{"compound": "niobium monosulfide", "space_group": "P-3m1", "system": "O-on-S substitution, 1 in 18", "method": "r2SCAN", "unit-cell edge length a [angstrom]": 3.274, "c lattice constant [angstrom]": 6.700, "⟨d⟩ from the doped site to its 6 NNs [angstrom]": 2.555, "lattice volume change on a per-atom basis [%]": -0.363}
{"compound": "(11-20)-oriented Ge3Si2C surface", "space_group": "P3m1", "system": "7.3 Å film", "method": "GAM", "density of electronic states g(E) within roughly 0.2 eV on either side of the Fermi level [states/eV per atom]": 0.176}
{"compound": "Hf2V3Pt", "space_group": "R-3m", "method": "rev-vdW-DF2", "density of electronic states g(E) within roughly 0.4 eV on either side of the Fermi level [states/eV per atom]": 0.895}
{"compound": "(11-20)-oriented InGa3N2Sb2 surface", "space_group": "R3m", "system": "9.5 Å film", "method": "r2SCAN", "mean nearest-neighbor separation [angstrom]": 2.199, "extent of the slab's atomic coordinates along the surface normal [angstrom]": 9.263, "min. internuclear distance [angstrom]": 1.867}
{"compound": "Ca3Ni2Ga3", "space_group": "C2/m", "method": "r2SCAN", "volume [A^3/atom]": 21.0}
{"compound": "Zr2InC", "space_group": "R-3m", "system": "Ag-on-In substitution, 1 in 7", "method": "HSE06", "density of electronic states g(E) within roughly 0.4 eV on either side of the Fermi level [states/eV per atom]": 0.315}
{"compound": "(110)-oriented Hf5Fe4Zn surface", "space_group": "P4/mmm", "system": "8.8 Å film", "method": "SG4", "vacuum work function [eV]": 4.23}
{"compound": "Mn5Co", "space_group": "P-62m", "method": "MEAM (force field)", "bulk elastic modulus [GPa]": 148}